gaseous ReBr2, name: rhenium dibromide / ωB97M-V//ωB97X-D3(BJ) / Re 6s component of the MO hosting the attached electron after geometry relaxation of the anion: 52 % / Re 5d component of the MO hosting the attached electron after geometry relaxation of the anion: 46 % / root-mean-square radius of the excess electron's orbital at the optimized anion geometry: 1.8 Å
gaseous ReOBr, name: bromooxorhenium / ωB97M-V//ωB97X-D3(BJ) / Re 6s component of the MO hosting the attached electron after geometry relaxation of the anion: 60 % / Re 5d component of the MO hosting the attached electron after geometry relaxation of the anion: 32 % / O 2p component of the MO hosting the attached electron after geometry relaxation of the anion: 6 % / root-mean-square radius of the excess electron's orbital at the optimized anion geometry: 1.8 Å